Simulation summary

zincblende SiGe, (110) slab, 7.9 Å slab, dangling bonds saturated with H by DFT-LDA → ionization potential 4.61 eV
cubic BAs, (110) slab, d_slab = 15.2 Å by GGA-PBE → ionization potential 5.13 eV
wolframite TaInO₄ (space group P2/c, No. 13), (010) slab, d_slab = 5.8 Å by GGA-PBEsol → ionization potential 7.18 eV
GaAl3N4 (space group P3m1), (11-20) surface, 4.7 Å film by GGA-PBEsol → ionization potential 5.46 eV
GaInNAs (space group P3m1, No. 156), (11-20) slab, d_slab = 7.4 Å by GGA-PBE → ionization potential 4.69 eV
HfTiO4 (space group P21), (001) surface, 10.1 Å film by MS2 → ionization potential 4.55 eV
Rb₂S₃ (space group Cmc2₁, No. 36), (100) slab, d_slab = 14.7 Å by GGA-PBE → ionization potential 4.45 eV
OsCaSrH₆ (space group F-43m, No. 216), (110) slab, d_slab = 7.8 Å by PW91 → ionization potential 4.00 eV
Si2N2O (space group Cmc21), (010) surface, 11.1 Å film by HSE06@PBE → ionization potential 7.54 eV
diamond-cubic Ge, (111) slab, 16.6 Å slab, dangling bonds saturated with H by r²SCAN → ionization potential 4.56 eV
HfZrO4 (space group Pc), (010) surface, 15.7 Å film by GGA-PBE → ionization potential 7.26 eV
w-BN (space group P63mc), (11-20) surface, 10.2 Å film by HSEsol → ionization potential 7.64 eV